First-principles data

formula  space group  system  functional  result
WRh₄Zn₃  P4/mmm, no. 123  neutral V(Zn)  r2SCAN with the RPA's correction  RPA-corrected zinc vacancy formation energy 1.64 eV
Mn2As3O6Cl  P2/c  (010) surface  the study of adsorption in HSE06+D4 (starting from r2SCAN's structures)  adsorption energy E_ads of CO calculated using HSE06 with the D4 dispersion correction -0.11 eV